First-principles data

amorphous InGaZnO4 of low density (5.53 g/cm³), Ga atom (with a share of the trapped electrons; neighbours O at 1.81, 1.85 and 1.89 Å; nearest metal Zn at 2.59 Å; 1.56 Å from the defect) at an O vacancy (charge 0; the missing O was bonded to 1 In, 1 Ga and 1 Zn; nearest metals Ga at 1.6 Å, In at 1.8 Å, Zn at 1.9 Å, Zn at 3.1 Å and Zn at 3.1 Å); r2SCAN ΔSCF (remark: not checked against measurements; a learned potential made the glass; includes a lasting rearrangement of the glass); Ga 2p chemical shift in binding energy, referenced to the average of all Ga sites in the defect-free film: -0.60 eV